[optB88-vdW//rev-vdW-DF2] reaction Ru(cyclo[C(CH(CH2)(CH3))CHCHC(CH3)CHCH])(chd)* → Ru(chd)* + cyclo[C(CH(CH2)(CH3))CHCHC(CH3)CHCH]* on Ru(10-15), chd: 1,3-cyclohexadiene (remark: this method puts whole depositions too far uphill): reaction energy E_rxn, non-interacting separate adsorbates = -1.10 eV
[RPBE//rev-vdW-DF2] reaction Ti(N(CH3)2)2(NH)Cl2* → Ti(N(CH3)2)2(HCl)NCl* on N/Ti-terminated TiN(100) (remark: this method puts whole depositions too far uphill): reaction energy E_rxn, non-interacting separate adsorbates = 1.60 eV
[rev-vdW-DF2 on r²SCAN+rVV10 geometries] GeO₂ in the amorphous state, reaction Ge-O + H2O → Ge-OH + H-O of one molecule with one Ge-O bond, avg. over 3 typical bond sites (remark: the same calculation in r2SCAN+rVV10 missed its lab check on reaction energies; a learned potential made the glass; at some sites the attacked bond doesn't fully break): energy of the product minus that of the free molecule plus the empty glass = 0.18 eV
[ωB97M-V//r²SCAN+rVV10] amorphous SiO2 with 4.1 OH per nm², reaction O-H* + HfCl4 → O-HfCl3* + HCl at a full inhibitor layer of (3-aminopropyl)triethoxysilane (bound by APTES + H* → SiC7H18NO2* + C2H6O; 1.4 per nm²), 1.45 nm² cell (remark: not checked against measurements; one patch of a glass that a learned potential made; the slab has a lower form): reaction energy between isolated reactants and isolated products = -0.70 eV
[HSE06-D3(BJ)//r²SCAN+rVV10] a-TiO₂ with an OH site density of 4.1 sites/nm², reaction HfCl4 → HfCl4* (between the inhibitors) at a full inhibitor layer of 3-hexyne (bound by hexyne + H* → C6H11*; 2.7 per nm²), 1.46 nm² supercell (remark: not checked against measurements; one patch of a glass that a learned potential made): ΔE, separated reactants → adsorbed products = -2.18 eV
[HSE06-D3(BJ)//r²SCAN+rVV10] OH-functionalized 4H-SiC(0001) with one group on each top-layer Si atom, reaction O-H* + MoO2Cl2 → O-MoO2Cl* + HCl, 0.98 nm² supercell (remark: not checked against measurements; on the hexagonally stacked one of this polytype's two terraces): ΔE, separated reactants → adsorbed products = -0.78 eV, reaction energy between isolated reactants and isolated products = -0.44 eV, energy of desorption of the volatile product = 0.34 eV
[optB88-vdW//rev-vdW-DF2] elementary step c-[BBB]* → BBB* on Rh(111) (remark: not checked against measurements): reaction energy E_rxn, non-interacting separate adsorbates = -0.94 eV
[r²SCAN+rVV10//rev-vdW-DF2] dissociation of adsorbed CH₂NH₂ into adsorbed CH₂NH and H on the Co/Si-terminated CoSi(100) surface (remark: not checked against measurements; the slab's lower magnetic state isn't used): reaction energy E_rxn, non-interacting separate adsorbates = -0.03 eV
[r²SCAN+rVV10] pristine (110) surface of NiAl, reaction HfCl4 → HfCl3* + Cl* at a full inhibitor layer of aniline (bound by aniline → C6H6N* + ½ H2; 4.3 per nm²), 0.92 nm² supercell (remark: not checked against measurements; the inhibitors move aside, over an unknown barrier): ΔE, separated reactants → adsorbed products = 0.39 eV
[rev-vdW-DF2//r²SCAN+rVV10] a-HfO₂ with an OH site density of 6.7 sites/nm², reaction Ru(C6H6)(chd) → Ru(C6H6)* + chd (Ru(C6H6)(chd) = (benzene)(1,3-cyclohexadiene)ruthenium), 1.19 nm² supercell (remark: not checked against measurements; one patch of a glass that a learned potential made): ΔE, separated reactants → adsorbed products = 1.33 eV, reaction energy between isolated reactants and isolated products = 1.95 eV, energy of desorption of the volatile product = 0.62 eV
[ωB97M-V//r²SCAN+rVV10] otherwise H-passivated Si(110) surface, reaction GeH3* → GeH* + H2(g) (elimination from an adsorbed fragment; the group's H leaves with one of its own H atoms) at two bonded surface atoms (Ge-GeH3 and Ge-H), 1.25 nm² surface cell (remark: not checked against measurements; the surface rearranged as it relaxed): ΔE_rxn (separated products) = 1.59 eV, surface reaction energy excluding product desorption = 1.42 eV, energy required to desorb the gaseous product = 0.16 eV
[optB88-vdW//rev-vdW-DF2] H-transfer step from adsorbed CH₂NC to the Ni(111) surface, CH₂NC* → CHNC* + H* (remark: not checked against measurements): reaction energy E_rxn, non-interacting separate adsorbates = 0.28 eV